Calculated properties

Within HSE, the Y(3d5/2) photoemission peak of tetragonal Ba5Y8Mn4O21 in I4/m is found to have a binding energy from the valence band top of 154.86 eV.
Within HSE, the O 1s core level of BiInO3 in Pnma is found to have a binding energy from the valence band top of 527.04 eV.